- CsNdS2 (space group P6_3/mmc), at 3 GPa: SOGGA (remark: doubtful: the run may have ended in a false, metastable or unconverged electronic or spin state) maximum spin magnetic moment on a single atom 2.881 μB
- MgMn5SSe5 (space group Cm): r²SCAN (remark: not the ground state) maximum spin magnetic moment on a single atom 4.607 μB
- Cu2NiSiO4 (space group P2/m), -0.8% uniaxial strain along [001]: HLE17 maximum spin magnetic moment on a single atom 1.548 μB
- TiSTe (space group P-6m2), in the unit cell of MoSTe: HISS (remark: doubtful) maximum spin magnetic moment on a single atom 0.913 μB